According to DFT-PBEsol, TaNi2Te2 [Pnma, orthorhombic] (structure optimized with r2SCAN, axes chosen so that c > a > b) (remark: without dispersion, so weakly bound layers or chains may lie too far apart) has a Sharvin conductance per unit area through the (001) plane of 0.0632 ×10¹⁵ S/m², a Sharvin conductance per unit area through the (100) plane of 0.402 ×10¹⁵ S/m², a Sharvin conductance per unit area through the (010) plane of 0.414 ×10¹⁵ S/m², a Sharvin conductance per unit area through the (110) plane of 0.412 ×10¹⁵ S/m², a Sharvin conductance per unit area through the (101) plane of 0.379 ×10¹⁵ S/m² and a Sharvin conductance per unit area through the (011) plane of 0.407 ×10¹⁵ S/m². At the LAK level, Pd5CdP [P4/mmm, tetragonal] (r²SCAN geometry) shows a Sharvin conductance per unit area through the (001) plane of 0.500 ×10¹⁵ S/m², a Sharvin conductance per unit area through the (100) plane of 0.410 ×10¹⁵ S/m², a Sharvin conductance per unit area through the (110) plane of 0.447 ×10¹⁵ S/m², a Sharvin conductance per unit area through the (101) plane of 0.464 ×10¹⁵ S/m² and a Sharvin conductance per unit area through the (111) plane of 0.468 ×10¹⁵ S/m². At the hybrid DFT (HSE06) level, HfVP [Pnma] (r2SCAN structure, axes b < a < c) shows a Sharvin conductance per unit area through the (001) plane of 0.305 ×10¹⁵ S/m², a Sharvin conductance per unit area through the (100) plane of 0.306 ×10¹⁵ S/m², a Sharvin conductance per unit area through the (010) plane of 0.261 ×10¹⁵ S/m², a Sharvin conductance per unit area through the (110) plane of 0.268 ×10¹⁵ S/m², a Sharvin conductance per unit area through the (101) plane of 0.307 ×10¹⁵ S/m² and a Sharvin conductance per unit area through the (011) plane of 0.270 ×10¹⁵ S/m². At the r2SCAN+SOC level, La2InSi2 [Pbam] (r2SCAN structure, axes c < a < b) shows a Sharvin conductance per unit area through the (111) plane of 0.291 ×10¹⁵ S/m². At the hybrid DFT (HSE06) level, WNiP [P-62m, hexagonal] (r²SCAN geometry) shows a Sharvin conductance per unit area through the (0001) plane of 0.444 ×10¹⁵ S/m², a Sharvin conductance per unit area through the (10-10) plane of 0.454 ×10¹⁵ S/m², a Sharvin conductance per unit area through the (11-20) plane of 0.457 ×10¹⁵ S/m² and a Sharvin conductance per unit area through the (10-11) plane of 0.452 ×10¹⁵ S/m². At the hybrid DFT (HSE06) level, Y2Ni2In [Cmmm, orthorhombic] (r²SCAN geometry, c < a < b setting) shows a Sharvin conductance per unit area through the (001) plane of 0.503 ×10¹⁵ S/m², a Sharvin conductance per unit area through the (100) plane of 0.591 ×10¹⁵ S/m², a Sharvin conductance per unit area through the (010) plane of 0.282 ×10¹⁵ S/m², a Sharvin conductance per unit area through the (110) plane of 0.585 ×10¹⁵ S/m², a Sharvin conductance per unit area through the (101) plane of 0.635 ×10¹⁵ S/m² and a Sharvin conductance per unit area through the (011) plane of 0.511 ×10¹⁵ S/m². According to hybrid DFT (HSE06), TiNi2Cu [Pmmn, orthorhombic] (DFT-r2SCAN optimised structure, a0 < c0 < b0) has a Sharvin conductance per unit area through the (001) plane of 0.423 ×10¹⁵ S/m², a Sharvin conductance per unit area through the (100) plane of 0.746 ×10¹⁵ S/m², a Sharvin conductance per unit area through the (010) plane of 0.754 ×10¹⁵ S/m², a Sharvin conductance per unit area through the (110) plane of 0.703 ×10¹⁵ S/m², a Sharvin conductance per unit area through the (101) plane of 0.603 ×10¹⁵ S/m² and a Sharvin conductance per unit area through the (011) plane of 0.560 ×10¹⁵ S/m². At the DFT-PBEsol level, LiPdIn2 [Fm-3m, cubic] (remark: not checked against measurements) shows a Sharvin conductance per unit area through the (001) plane of 0.604 ×10¹⁵ S/m², a Sharvin conductance per unit area through the (110) plane of 0.617 ×10¹⁵ S/m², a Sharvin conductance per unit area through the (111) plane of 0.641 ×10¹⁵ S/m² and an orientation-averaged ballistic conductance per unit area of 0.622 ×10¹⁵ S/m². According to r2SCAN+SOC, CaCdGe [P-62m] (r2SCAN structure) (remark: its Fermi surface is small, so slight doping could change this greatly) has a Sharvin conductance per unit area through the (0001) plane of 0.0307 ×10¹⁵ S/m², a Sharvin conductance per unit area through the (10-10) plane of 0.0236 ×10¹⁵ S/m², a Sharvin conductance per unit area through the (11-20) plane of 0.0235 ×10¹⁵ S/m² and a Sharvin conductance per unit area through the (10-11) plane of 0.0293 ×10¹⁵ S/m². According to hybrid DFT (HSE06), CaZn2 [P6_3/mmc, hexagonal] (r²SCAN geometry) has a Sharvin conductance per unit area through the (0001) plane of 0.476 ×10¹⁵ S/m², a Sharvin conductance per unit area through the (10-10) plane of 0.463 ×10¹⁵ S/m², a Sharvin conductance per unit area through the (11-20) plane of 0.490 ×10¹⁵ S/m² and a Sharvin conductance per unit area through the (10-11) plane of 0.505 ×10¹⁵ S/m². According to LAK, Sc3RuC4 [Immm] (r2SCAN structure, axes a < b < c) (remark: the lattice has imaginary phonons at 295 K in one or more functionals) has a Sharvin conductance per unit area through the (001) plane of 0.145 ×10¹⁵ S/m², a Sharvin conductance per unit area through the (100) plane of 0.377 ×10¹⁵ S/m², a Sharvin conductance per unit area through the (010) plane of 0.463 ×10¹⁵ S/m², a Sharvin conductance per unit area through the (110) plane of 0.375 ×10¹⁵ S/m², a Sharvin conductance per unit area through the (101) plane of 0.368 ×10¹⁵ S/m² and a Sharvin conductance per unit area through the (011) plane of 0.441 ×10¹⁵ S/m². According to DFT-PBEsol, Zr2Ni2Sn [P4_2/mnm, tetragonal] (r²SCAN geometry) has a Sharvin conductance per unit area through the (001) plane of 0.387 ×10¹⁵ S/m², a Sharvin conductance per unit area through the (100) plane of 0.286 ×10¹⁵ S/m², a Sharvin conductance per unit area through the (110) plane of 0.272 ×10¹⁵ S/m², a Sharvin conductance per unit area through the (101) plane of 0.347 ×10¹⁵ S/m² and a Sharvin conductance per unit area through the (111) plane of 0.332 ×10¹⁵ S/m². According to LAK, B2 AuZn (remark: not checked against measurements; the lattice has imaginary phonons at 295 K in one or more functionals) has a Sharvin conductance per unit area through the (001) plane of 0.909 ×10¹⁵ S/m², a Sharvin conductance per unit area through the (110) plane of 0.890 ×10¹⁵ S/m², a Sharvin conductance per unit area through the (111) plane of 0.927 ×10¹⁵ S/m² and an orientation-averaged ballistic conductance per unit area of 0.903 ×10¹⁵ S/m². According to DFT (r2SCAN), Al2NiSc [Cmcm] (r2SCAN structure, axes a < c < b) has a Sharvin conductance per unit area through the (001) plane of 0.349 ×10¹⁵ S/m², a Sharvin conductance per unit area through the (100) plane of 0.553 ×10¹⁵ S/m², a Sharvin conductance per unit area through the (010) plane of 0.415 ×10¹⁵ S/m², a Sharvin conductance per unit area through the (110) plane of 0.559 ×10¹⁵ S/m², a Sharvin conductance per unit area through the (101) plane of 0.506 ×10¹⁵ S/m² and a Sharvin conductance per unit area through the (011) plane of 0.406 ×10¹⁵ S/m². At the r2SCAN+SOC level, Zr5GaSn3 [P6_3/mcm, hexagonal] (r²SCAN geometry) shows a Sharvin conductance per unit area through the (0001) plane of 0.453 ×10¹⁵ S/m², a Sharvin conductance per unit area through the (10-10) plane of 0.237 ×10¹⁵ S/m², a Sharvin conductance per unit area through the (11-20) plane of 0.239 ×10¹⁵ S/m² and a Sharvin conductance per unit area through the (10-11) plane of 0.398 ×10¹⁵ S/m². At the DFT (r2SCAN) level, marcasite-type cobalt diarsenide (r²SCAN geometry, c < a < b setting) shows a Sharvin conductance per unit area through the (111) plane of 0.414 ×10¹⁵ S/m². According to hybrid DFT (HSE06), YCo2Si2 [I4/mmm, tetragonal] (remark: not checked against measurements) has a Sharvin conductance per unit area through the (001) plane of 0.618 ×10¹⁵ S/m², a Sharvin conductance per unit area through the (100) plane of 0.381 ×10¹⁵ S/m², a Sharvin conductance per unit area through the (110) plane of 0.365 ×10¹⁵ S/m², a Sharvin conductance per unit area through the (101) plane of 0.425 ×10¹⁵ S/m², a Sharvin conductance per unit area through the (111) plane of 0.392 ×10¹⁵ S/m² and an orientation-averaged ballistic conductance per unit area of 0.467 ×10¹⁵ S/m². At the LAK level, α-MgPd3 [I4/mmm, tetragonal] (r²SCAN geometry) shows a Sharvin conductance per unit area through the (001) plane of 0.405 ×10¹⁵ S/m², a Sharvin conductance per unit area through the (100) plane of 0.608 ×10¹⁵ S/m², a Sharvin conductance per unit area through the (110) plane of 0.616 ×10¹⁵ S/m², a Sharvin conductance per unit area through the (101) plane of 0.602 ×10¹⁵ S/m² and a Sharvin conductance per unit area through the (111) plane of 0.611 ×10¹⁵ S/m². According to LAK, La3Pd4Zn4 [Immm, orthorhombic] (r2SCAN-optimized geometry with lattice parameters a < b < c) has a Sharvin conductance per unit area through the (111) plane of 0.483 ×10¹⁵ S/m². At the DFT-PBEsol level, MoSi2-type Zr2Pd (r²SCAN geometry) shows a Sharvin conductance per unit area through the (001) plane of 0.559 ×10¹⁵ S/m², a Sharvin conductance per unit area through the (100) plane of 0.607 ×10¹⁵ S/m², a Sharvin conductance per unit area through the (110) plane of 0.592 ×10¹⁵ S/m², a Sharvin conductance per unit area through the (101) plane of 0.602 ×10¹⁵ S/m² and a Sharvin conductance per unit area through the (111) plane of 0.592 ×10¹⁵ S/m². At the DFT-PBEsol level, SnTaS2 [P6_3/mmc, hexagonal] (r²SCAN geometry) shows a Sharvin conductance per unit area through the (0001) plane of 0.114 ×10¹⁵ S/m², a Sharvin conductance per unit area through the (10-10) plane of 0.346 ×10¹⁵ S/m², a Sharvin conductance per unit area through the (11-20) plane of 0.329 ×10¹⁵ S/m² and a Sharvin conductance per unit area through the (10-11) plane of 0.347 ×10¹⁵ S/m². According to r2SCAN+SOC, Y2RhSi3 [P6_3/mmc, hexagonal] (r²SCAN geometry) has a Sharvin conductance per unit area through the (0001) plane of 0.262 ×10¹⁵ S/m², a Sharvin conductance per unit area through the (10-10) plane of 0.226 ×10¹⁵ S/m², a Sharvin conductance per unit area through the (11-20) plane of 0.224 ×10¹⁵ S/m² and a Sharvin conductance per unit area through the (10-11) plane of 0.251 ×10¹⁵ S/m². According to DFT-PBEsol, SrPt2As2 [P4/nmm] (r2SCAN structure) has a Sharvin conductance per unit area through the (001) plane of 0.236 ×10¹⁵ S/m², a Sharvin conductance per unit area through the (100) plane of 0.545 ×10¹⁵ S/m², a Sharvin conductance per unit area through the (110) plane of 0.540 ×10¹⁵ S/m², a Sharvin conductance per unit area through the (101) plane of 0.514 ×10¹⁵ S/m² and a Sharvin conductance per unit area through the (111) plane of 0.528 ×10¹⁵ S/m². At the DFT-PBEsol level, HfCu2P2 [P-3m1, trigonal] (r²SCAN geometry) shows a Sharvin conductance per unit area through the (0001) plane of 0.225 ×10¹⁵ S/m², a Sharvin conductance per unit area through the (10-10) plane of 0.183 ×10¹⁵ S/m², a Sharvin conductance per unit area through the (11-20) plane of 0.178 ×10¹⁵ S/m² and a Sharvin conductance per unit area through the (10-11) plane of 0.187 ×10¹⁵ S/m². According to DFT (r2SCAN), ScNiB4 [Pbam, orthorhombic] (r²SCAN geometry, c < a < b setting) has a Sharvin conductance per unit area through the (001) plane of 0.580 ×10¹⁵ S/m², a Sharvin conductance per unit area through the (100) plane of 0.426 ×10¹⁵ S/m², a Sharvin conductance per unit area through the (010) plane of 0.303 ×10¹⁵ S/m², a Sharvin conductance per unit area through the (110) plane of 0.397 ×10¹⁵ S/m², a Sharvin conductance per unit area through the (101) plane of 0.549 ×10¹⁵ S/m² and a Sharvin conductance per unit area through the (011) plane of 0.568 ×10¹⁵ S/m². At the LAK level, SrAg2Ge2 [I4/mmm] (remark: not checked against measurements) shows a Sharvin conductance per unit area through the (001) plane of 0.519 ×10¹⁵ S/m², a Sharvin conductance per unit area through the (100) plane of 0.423 ×10¹⁵ S/m², a Sharvin conductance per unit area through the (110) plane of 0.429 ×10¹⁵ S/m², a Sharvin conductance per unit area through the (101) plane of 0.440 ×10¹⁵ S/m², a Sharvin conductance per unit area through the (111) plane of 0.433 ×10¹⁵ S/m² and an orientation-averaged ballistic conductance per unit area of 0.460 ×10¹⁵ S/m². According to r2SCAN+SOC, InTe [Fm-3m] (r2SCAN structure) (remark: without dispersion, so weakly bound layers or chains may lie too far apart) has a Sharvin conductance per unit area through the (001) plane of 0.554 ×10¹⁵ S/m², a Sharvin conductance per unit area through the (110) plane of 0.623 ×10¹⁵ S/m² and a Sharvin conductance per unit area through the (111) plane of 0.644 ×10¹⁵ S/m². According to r2SCAN+SOC, strontium subnitride (Sr2N) [R-3m, rhombohedral] (r²SCAN geometry) (remark: without dispersion, so weakly bound layers or chains may lie too far apart) has a Sharvin conductance per unit area through the (0001) plane of 0.0732 ×10¹⁵ S/m², a Sharvin conductance per unit area through the (10-10) plane of 0.249 ×10¹⁵ S/m², a Sharvin conductance per unit area through the (11-20) plane of 0.250 ×10¹⁵ S/m² and a Sharvin conductance per unit area through the (10-11) plane of 0.247 ×10¹⁵ S/m². According to DFT-PBEsol, YGe3 [Cmcm, orthorhombic] (r²SCAN geometry, c < a < b setting) has a Sharvin conductance per unit area through the (001) plane of 0.578 ×10¹⁵ S/m², a Sharvin conductance per unit area through the (100) plane of 0.545 ×10¹⁵ S/m², a Sharvin conductance per unit area through the (010) plane of 0.246 ×10¹⁵ S/m², a Sharvin conductance per unit area through the (110) plane of 0.540 ×10¹⁵ S/m², a Sharvin conductance per unit area through the (101) plane of 0.534 ×10¹⁵ S/m² and a Sharvin conductance per unit area through the (011) plane of 0.571 ×10¹⁵ S/m². According to hybrid DFT (HSE06), BaPd5 [P6/mmm] (r2SCAN structure) has a Sharvin conductance per unit area through the (0001) plane of 0.701 ×10¹⁵ S/m², a Sharvin conductance per unit area through the (10-10) plane of 0.464 ×10¹⁵ S/m², a Sharvin conductance per unit area through the (11-20) plane of 0.463 ×10¹⁵ S/m² and a Sharvin conductance per unit area through the (10-11) plane of 0.669 ×10¹⁵ S/m². At the DFT (r2SCAN) level, LaPt [Cmcm] (remark: not checked against measurements) shows a Sharvin conductance per unit area through the (001) plane of 0.796 ×10¹⁵ S/m², a Sharvin conductance per unit area through the (100) plane of 0.626 ×10¹⁵ S/m², a Sharvin conductance per unit area through the (010) plane of 0.550 ×10¹⁵ S/m², a Sharvin conductance per unit area through the (110) plane of 0.636 ×10¹⁵ S/m², a Sharvin conductance per unit area through the (101) plane of 0.741 ×10¹⁵ S/m² and a Sharvin conductance per unit area through the (011) plane of 0.762 ×10¹⁵ S/m². At the hybrid DFT (HSE06) level, LaNi5P3 [Cmcm, orthorhombic] (DFT-r2SCAN optimised structure, a0 < c0 < b0) shows a Sharvin conductance per unit area through the (001) plane of 0.359 ×10¹⁵ S/m², a Sharvin conductance per unit area through the (100) plane of 0.459 ×10¹⁵ S/m², a Sharvin conductance per unit area through the (010) plane of 0.378 ×10¹⁵ S/m², a Sharvin conductance per unit area through the (110) plane of 0.456 ×10¹⁵ S/m², a Sharvin conductance per unit area through the (101) plane of 0.461 ×10¹⁵ S/m² and a Sharvin conductance per unit area through the (011) plane of 0.393 ×10¹⁵ S/m².